Simulation summary

r²SCAN+rVV10 predicts that the reaction O-WF5* + Me2NNH2 → O-WF4(NHNMe2)* + HF (co-reactant's ligand exchange; following O-H* + WF6 → O-WF5* + HF; the grafted W is bonded to one O of the surface) on α-cristobalite SiO₂(101) with a single-silanol density of 4.9 nm⁻² (A_cell = 1.63 nm²) (remark: charges from the smooth valence density) has a Bader charge Q_B (reacting O, TS) of -1.46 e, a Bader charge Q_B (reacting W, TS) of 3.20 e, a Bader charge Q_B (reacting F, TS) of -0.75 e and a Bader charge Q_B (reacting N, TS) of -0.87 e.